{"formula": "Ge2Si2C", "sg": "R3m, no. 160", "case": "biaxial ε∥ = -1.2%, (0001) plane", "xc": "GGA-PBEsol", "density of states within about 0.2 eV of the Fermi level [states/eV per atom]": 0.168, "energy relative to the unstrained cell [meV/atom]": 2.216, "mean in-plane stress, positive in tension [GPa]": -1.538}
{"formula": "Y4AsP2Te", "sg": "Cmmm, no. 65", "case": "at the lattice parameters of Sc4AsP2Te", "xc": "GGA-PBEsol", "lowest optical phonon at the zone centre (negative if imaginary) [cm⁻¹]": 98.57}
{"formula": "Mg2NiN2", "sg": "Fmmm, no. 69", "xc": "optB88-vdW", "remark": "doubtful: it includes the strain energy of another functional's geometry", "energy of formation [eV per atom]": -0.7}
{"formula": "LuGaNb2O8", "sg": "Cm, no. 8", "xc": "rev-vdW-DF2", "remark": "doubtful: it includes the strain energy of another functional's geometry", "energy of formation [eV per atom]": -2.8}
{"formula": "La3CoSb", "sg": "Pm-3m, no. 221", "xc": "optB88-vdW", "remark": "without LO-TO splitting", "top optical phonon [cm⁻¹]": 141}
{"formula": "Rb2Ga2SiGe", "sg": "P-6m2, no. 187", "case": "biaxial ε∥ = +3%, (0001) plane", "xc": "HSE06", "lowest optical phonon at the zone centre (negative if imaginary) [cm⁻¹]": 41.52}
{"formula": "K4Na2PBi", "sg": "P-6m2, no. 187", "xc": "HSE06", "computed band gap [eV]": 0.4}
{"formula": "Cd2HgZnSe4", "sg": "Cm, no. 8", "case": "biaxial ε∥ = -1.6%, (001) plane", "xc": "B3PW91", "computed band gap [eV]": 1.4}